Simulation summary

Within rev-vdW-DF2, the elementary step Ru(C2H5)(CO)2* + * → Ru(C2H5)(CO)* + CO* on Ru(0001) (remark: this method missed its lab check) is found to have an energy barrier for the surface reaction from the adsorbed initial state of 0.18 eV.
Within optB88-vdW//rev-vdW-DF2, SiH2F(a) → SiH2(a) + F(a) on the Mo(110) facet (remark: the same calculation in rev-vdW-DF2 missed its lab check) is found to have an energy barrier for the surface reaction from the adsorbed initial state of 0.71 eV.
the reaction Rh(acac)(cod)* → Rh(cod)* + acac* on Rh(111) precovered with 10.2 H per nm² (1.57 nm² cell, acac: acetylacetonate, cod: 1,5-cyclooctadiene) was studied in optB88-vdW//rev-vdW-DF2 (remark: the same calculation in rev-vdW-DF2 missed its lab check on clean surfaces' barriers; DFT didn't follow the whole path), where its energy barrier for the surface reaction from the adsorbed initial state equals 0.39 eV.
Si3H8* → SiH3SiH2SiH2* + H* on the Si/Ti-terminated C54-TiSi2(131) surface (lattice parameters a < b < c) was studied in RPBE//rev-vdW-DF2 (remark: it probably has a faster way to split), where its energy barrier for the surface reaction from the adsorbed initial state equals 0.11 eV and its energy of the activated complex relative to the reactant in the gas phase equals -0.56 eV.